Computed values

At the TASK level, the H interstitial at the interface of coherently strained Si₀.₅Ge₀.₅ on Si(001) (1.4 Å on the Si side of interface 1, coordinated by 2 Si at charge +1 and by 1 Si at charge -1) (remark: one site in one model; a metastable level in HSE06; the same calculation in HSE06 missed its lab check) shows a defect transition level (+1/0) above EV of Si₀.₅Ge₀.₅ of 0.30 eV.